According to rev-vdW-DF2, anatase O<sub>2</sub>Ti has an electron effective mass of 0.57 m₀. When it is measured, the electron mass is 1 m_e (anatase, single crystal).

At the DFT-PBE level, monoclinic Y2O3 [C2/m] shows a formation energy per atom of -3.53 eV/atom. When Y2O3 (Ia-3) is measured, the formation enthalpy is -1908.5 kJ/mol.